Within PBEsol+SOC, CaAuZn2Ge in I4mm is found to have a DOS within ~0.2 eV of EF of 0.335 states/eV per atom.